[HSE06] zinc-blende GaSb (F-43m), (110) surface, 4.3 Å film: CBM depth below vacuum = 3.58 eV; vs lab value: electron affinity 4.06 eV (single crystal, (110) face, photoelectric threshold minus gap)
[PBE] BaTe3 (P-421m), (100) surface, 11.9 Å film: CBM depth below vacuum = 3.26 eV